r2SCAN meta-GGA gives Ca2Cu11Ge4Zn in I4/mmm (remark: doubtful) an enthalpy of mixing ΔH_mix from the P4/mmm end members CaCu6Ge2 and CaZn6Ge2 of -26.82 meV per atom. N12 gives Ca2Cu5Ge4Zn7 in Fmm2 (remark: doubtful: it includes the strain energy of another functional's geometry) an enthalpy of mixing ΔH_mix from the P4/mmm end members CaCu6Ge2 and CaZn6Ge2 of -36.76 meV per atom.